{"compound": "fluorite-type Al2Cu", "system": "zinc incorporated on the aluminum sublattice, 1 in 16", "method": "DFT-r2SCAN", "lattice constant a [Å]": 5.730, "mean distance from the doped site to its 4 nearest neighbours [Å]": 2.500, "change in volume per atom [%]": -0.148}